Simulation summary

When a P substitutional on O (P_O) in antifluorite lithium oxide (1 in 16) is calculated with PBEsol, the substitution energy E_sub is 7.34 eV.

When a B substitutional on C (B_C) (site 2 of 4) in Hf5Ti2C7 (space group P-1) (1 in 14) is calculated with MS-PBEl (remark: doubtful: it includes the strain energy of another functional's geometry), the substitution energy E_sub is 1.37 eV.

When Pb substituting for Bi in Pd9CuBi2 (space group P4/mmm) (1 in 4) is calculated with MACE-MPA-0 (machine-learned potential), the substitution energy E_sub is 0.00 eV.

We ran PBEsol on an In substitutional on Hf (In_Hf) in OII-hafnium oxide (1 in 8) and found that its substitution energy E_sub is 7.78 eV.